[ωB97M-V//r2SCAN+rVV10] amorphous HfO2 surface bearing 6.7 OH groups per nm², tris(cyclopentadienyl)lanthanum adsorbed on a full inhibitor layer of aniline (bound by aniline + OH* → C6H6N* + H2O; 4.2 per nm²), less one molecule per cell,, 1.19 nm² supercell (remark: not checked against measurements; one patch of a glass that a learned potential made): energy change on adsorption of the intact molecule (negative if bound) = -1.38 eV